r2SCAN meta-GGA run on rhombohedral O₁₂Sr₃Tc₄ in R3̄m finished: ΔE_f = -2.23 eV atom⁻¹
r²SCAN+U run on CuCo3O4 in I4/mmm finished: magnetic moment = 0.00 Bohr magnetons per atom
PET-MAD, harmonic, on a structure that the potential relaxed and DFT didn't run on triclinic AsNbO₃ in P1̄ finished: lowest Γ-point optical phonon frequency from a machine-learned potential (negative if imaginary) = 9 1/cm, ω_max(Γ) (MLIP, no LO-TO splitting) = 880 1/cm, lowest vibrational wavenumber among modes that double the unit cell (machine-learned force field, negative when imaginary) = 6 1/cm, largest imaginary phonon frequency from a machine-learning potential (given as negative, 0 if none) = 0 1/cm, highest phonon wavenumber calculated with a machine-learning force field = 905 1/cm, MLIP-predicted mean phonon wavenumber = 326 1/cm
r²SCAN+U run on cubic Cu₆O₈Th in Fm3̄m finished: ΔE_f = -1.39 eV atom⁻¹
r2SCAN meta-GGA run on rhombohedral Ga₃GeY in R3m, non-spin-polarized finished: calculated E_gap = 0.00 eV
r2SCAN meta-GGA run on orthorhombic BGaMn in Cmmm finished: ΔE_f = -0.23 eV atom⁻¹
r2SCAN meta-GGA run on monoclinic AlDy₂O₅Rb in P2₁/c (remark: 4f moments left out) finished: magnetic moment = 0.00 Bohr magnetons per atom
r²SCAN+rVV10 run on tetragonal CO₇Ta₂ in I4/mcm finished: calculated E_gap = 3.13 eV
HSE06 hybrid DFT run on rhombohedral NiO₃Tc in R3̄ finished: ΔE_f = -1.52 eV atom⁻¹
r²SCAN+rVV10 run on CdAlGeAs3 in I-4 finished: magnetic moment = 0.00 Bohr magnetons per atom
r2SCAN meta-GGA run on tetragonal CoRh₂Sb in I4/mmm finished: modulus of rigidity = 84 GPa, Young's modulus (Y) = 221 GPa
r2SCAN meta-GGA run on monoclinic ORuTi₂ in P2₁/m finished: ΔE_f = -1.75 eV atom⁻¹